HSE06 (relaxed in HSE06) run on interstitial H in amorphous In-Sn-Zn oxide (In:Sn:Zn = 4:1:1) (remark: a learned potential made the glass; not checked against measurements; the RPA puts such levels lower in energy; some of its traps are shallow in r2SCAN, and may ionise in a larger cell) finished: standard deviation of the (+1/-1) charge transition level over sites = 0.25 eV, σ of ε(+1/-1) over sites, after any downhill hop at each charge = 0.26 eV
HISS run on interstitial H in amorphous In-Y oxide (In:Y = 5:1) (remark: a learned potential made the glass; not checked against measurements; some of its traps are shallow in r2SCAN, and may ionise in a larger cell) finished: standard deviation of the (+1/-1) charge transition level over sites = 0.27 eV, σ of ε(+1/-1) over sites, after any downhill hop at each charge = 0.27 eV
HISS run on hydrogen interstitial (H_i) in amorphous In-Si oxide with In:Si = 5:1 (remark: a learned potential made the glass; not checked against measurements; some of its traps are shallow in r2SCAN, and may ionise in a larger cell) finished: standard deviation of the (+1/-1) charge transition level over sites = 0.19 eV, σ of ε(+1/-1) over sites, after any downhill hop at each charge = 0.18 eV
HISS run on F_O defect in a-Ga-Zn-O (Ga/Zn = 1/2) (remark: a learned potential made the glass; not checked against measurements; some of its traps are shallow in r2SCAN, and may ionise in a larger cell) finished: standard deviation of the (+1/-1) charge transition level over sites = 0.30 eV